intermetallic MgCu$_{2}$ (#191), same cell size and shape as LaCu$_{2}$ by DFT-PBEsol → density of states within about 0.2 eV of the Fermi level 0.363 states/eV per atom, mean Fermi velocity 9.320 10⁵ m/s, shear modulus (Hill average) 8.28 GPa, Young's modulus (Hill average) 20.65 GPa, elastic constant C11 51.86 GPa, elastic constant C12 31.59 GPa; vs lab value: unstrained MgCu2 (Fd-3m): shear modulus = 36 GPa (Voigt average from measured stiffnesses)